DFT results

- the reaction MoOCl4* + H* → MoOCl3* + HCl* on Mo/Si-terminated tetragonal MoSi2(110): rev-vdW-DF2 (remark: this method missed its lab check) Ea relative to separately adsorbed reactants 1.29 eV